Calculated properties

r2SCAN with spin–orbit coupling predicts that valence-band holes in IrBiAs (space group #14) (remark: The undoped crystal's own electrons and holes change the coefficient by 10 μV/K or more up to 10¹⁸ per cm³ at 300 K, up to 10²⁰ at 600 K and up to 10²⁰ at 900 K, and the second set's often at heavier doping and lower temperature too. Those values hang on the gap, and on giving electrons and holes the same relaxation time. r2SCAN usually makes a gap too narrow. HSE06 gives these bands a gap of 0.35 eV) has a S (600 K, doping 1e+18 cm⁻³) of 42 uV/K, a S (600 K, doping 1e+19 cm⁻³) of 125 uV/K, a S (600 K, doping 1e+20 cm⁻³) of 205 uV/K and a S (600 K, doping 1e+21 cm⁻³) of 88 uV/K.
r2SCAN meta-GGA predicts that ordered Sr0.5Ca1.5Ge (space group #26) (evaluated at temperature T = 300 K) has a lattice thermal conductivity (kL) of 1.3 W m⁻¹ K⁻¹, a lattice thermal conductivity κ_pure of isotopically pure material of 1.3 W m⁻¹ K⁻¹, a polycrystalline lattice thermal conductivity (100 nm grain size) of 1.1 W m⁻¹ K⁻¹, a thermal diffusivity due to phonons of 0.97 mm²/s, a volumetric heat capacity at constant volume of 1.36 MJ/(m³ K) and an anharmonic phonon linewidth as a percentage of phonon frequency (weighted by heat capacity) of 2.0.